[HSE06+D3] rhombohedral HgZnSeS (R3m): theoretical Eg = 1.28 eV
[r2SCAN meta-GGA] HgSnTeO6 (P-31c): atomic volume = 13.3 Å^3/atom
[r2SCAN meta-GGA] rhombohedral Ba3Ru2O9 (R-3m): crystallographic density Dx = 6.53 g/cc, energy above the lowest-energy combination of other phases = 16 meV per atom, cohesive energy Ec = 5.17 eV atom⁻¹, N(EF) = 0.48 per eV per atom
[r2SCAN meta-GGA] CoGa4Al (I4/mcm): middle principal plasma frequency normalised by the highest = 0.84, solar absorptance of a flat surface = 40 %, visible light transmission (VLT) at 10 nm film thickness = 10 %, plasmonic FOM (−Re ε/Im ε) at 633 nm = 0.00, power reflection coefficient at 633 nm = 62 %, reflectivity difference ΔR between polarisations at λ = 633 nm = 5 points
[r2SCAN meta-GGA] tetragonal HfNi2Si2 (I4/mmm): atomic volume = 13.3 Å^3/atom
[r2SCAN meta-GGA] hexagonal La2O2S (P-3m1): r2SCAN phonon thermal conductivity in the a direction at room temperature from Boltzmann transport theory = 11.69 W m-1 K-1, lattice thermal conductivity along the b axis at room temperature (BTE, r2SCAN) = 11.69 W m-1 K-1, phonon thermal conductivity along the c axis at room temperature from r2SCAN Boltzmann transport calculations = 8.61 W m-1 K-1, phonon mean free path at which the normalized cumulative κL reaches 0.5 (BTE with r2SCAN, T = 300 K) = 74.0 nm, direction-averaged phonon thermal conductivity of the isotopically pure crystal at room temperature from the Boltzmann transport equation with r2SCAN = 10.68 W m-1 K-1, four-phonon contribution to the total scattering rate of heat-carrying phonons at room temperature (BTE, r2SCAN) = 3.9 % [lab value: thermal conductivity = 0.05 W/(cm K) (hexagonal, single crystal)]
[HSE06 hybrid DFT] Cs3PdF5 (P4/mbm): maximum phonon frequency ω_max at Γ (HSE06, no NAC) = 522 cm⁻¹
[Boltzmann equation in r2SCAN] Ba3CdO4 (R-3c): mean phonon Γ/ω at room temperature (r2SCAN BTE) = 15.59 %
[r2SCAN+U] knebelite (MnFeSiO4): crystallographic density Dx = 4.23 g/cc, energy above the lowest-energy combination of other phases = -5 meV per atom [lab value: density = 4.249 g/cm³ (olivine, 298 K, X-ray diffraction)]
[r2SCAN meta-GGA] MoTc (Pm-3m): current spin polarization P (majority minus minority) = 0.00 %, smallest unscreened plasma frequency for any polarisation direction = 8.79 eV, highest Drude plasma frequency along any direction = 8.79 eV, ρλ product = 4.3 10⁻¹⁶ Ω m², best-axis ρλ product = 4.3 10⁻¹⁶ Ω m², highest ρλ among the transport axes = 4.3 10⁻¹⁶ Ω m²
[phonons alone in r2SCAN, at 300 K] Sc3AlC4 (Immm): r2SCAN electron mean free path at room temperature, including any spin-orbit correction = 10.2 nm, resistivity due to electron-phonon scattering at room temperature = 24.22 μΩ cm
[HSE06 hybrid DFT] orthorhombic NdScO3 (Pnma): HSE06 BTE lattice thermal conductivity κL in the best-conducting direction at room temperature = 5.51 W m-1 K-1